At the r2SCAN level, Ga on Si's site next to Sc on Si's site in 4H-SiC (P63mc) (in its lowest form at each charge) (remark: the pair may not be bound; not checked against measurements) shows a relaxation volume (charge -2, Fermi level at the valence band top) of 14.5 Å³, a relaxation volume (charge -2, Fermi level at the conduction band bottom) of 13.7 Å³, a slope of the formation energy with tensile biaxial strain in the (001) plane (charge -2, Fermi level at the valence band top) of -365 meV/%, a slope of the formation energy with tensile strain under uniaxial stress along [100] (charge -2, Fermi level at the valence band top, minimum over orientations) of -149 meV/% and a slope of the formation energy with tensile strain under uniaxial stress along [100] (charge -2, Fermi level at the valence band top, maximum over orientations) of -145 meV/%. According to r2SCAN, Ca on Ga's site next to a vacancy of Ga in β-Ga2O3 (C2/m) (in its lowest form at each charge) (remark: not checked against measurements) has a relaxation volume (charge -1, Fermi level at the valence band top) of 10.8 Å³ and a relaxation volume (charge -1, Fermi level at the conduction band bottom) of 3.6 Å³. At the DD-r²SCAN level, Fe_Ga–V_N in wurtzite gallium mononitride (P63mc, No. 186) (energetically preferred configuration in each charge state) (remark: not checked against measurements) shows a relaxation volume (charge 0) of -2.0 Å³, a slope of the formation energy with tensile biaxial strain in the (001) plane (charge 0) of 12 meV/% and a slope of the formation energy with tensile strain under uniaxial stress along [100] (charge 0) of 4 meV/%. At the HSE06 level, Mg_Hf–S_O in monoclinic hafnium(IV) oxide (P21/c, No. 14) (energetically preferred configuration in each charge state) (remark: not checked against measurements) shows a relaxation volume (charge +2, Fermi level at the valence band top) of 7.4 Å³, a relaxation volume (charge +2, Fermi level at the conduction band bottom) of 7.5 Å³, a slope of the formation energy with tensile biaxial strain in the (001) plane (charge +2, Fermi level at the valence band top) of -142 meV/% and a slope of the formation energy with tensile strain under uniaxial stress along [100] (charge +2, Fermi level at the valence band top) of -16 meV/%. According to HSE06, As_Si–Ga_Si in alpha-quartz silicon(IV) oxide (P3221, No. 154) (energetically preferred configuration in each charge state) (remark: not checked against measurements) has a relaxation volume (charge +1, Fermi level at the valence band top) of 0.6 Å³ and a relaxation volume (charge +1, Fermi level at the conduction band bottom) of 17.4 Å³. According to DD-r²SCAN, Al_Sn–Al_Sn in rutile tin(IV) oxide (P42/mnm, No. 136) (energetically preferred configuration in each charge state) (remark: the pair may not be bound; not checked against measurements) has a relaxation volume (charge -2, Fermi level at the valence band top) of -13.5 Å³, a relaxation volume (charge -2, Fermi level at the conduction band bottom) of -30.7 Å³, a slope of the formation energy with tensile biaxial strain in the (001) plane (charge -2, Fermi level at the valence band top) of 154 meV/% and a slope of the formation energy with tensile strain under uniaxial stress along [100] (charge -2, Fermi level at the valence band top) of 31 meV/%. At the HSE06 level, N_O–Sr_Zr in m-zirconium(IV) oxide (energetically preferred configuration in each charge state) (remark: not checked against measurements) shows a relaxation volume (charge +2, Fermi level at the valence band top) of 15.6 Å³ and a relaxation volume (charge +2, Fermi level at the conduction band bottom) of 14.4 Å³. According to HSEsol, F_O–Sc_Hf in ordered Hf0.5Zr0.5O2 (Pc, No. 7) (ordered alloy, ground-state structure in each charge state) (remark: not checked against measurements) has a relaxation volume (charge 0) of 0.2 Å³, a slope of the formation energy with tensile biaxial strain in the (001) plane (charge 0) of 12 meV/% and a slope of the formation energy with tensile strain under uniaxial stress along [100] (charge 0) of 5 meV/%.